Simulation summary

Task: estimate the r2SCAN+rVV10 result for orthorhombic Rb9Sc8O16 in No. 65.
Answer: calculated bandgap 0.00 eV